DFT results

Calculations on the 4-fold vacancy in HfO₂ (Δμ(O) = −2 eV) with VASP (PBEsol, Makov-Payne) yield a first-electron thermal trap depth below the CBM of 1.83 eV, a first-electron lattice relaxation energy E_rel of 1.11 eV, an optical trap depth E_opt for the first electron of 2.94 eV and an EB of 0.000 eV.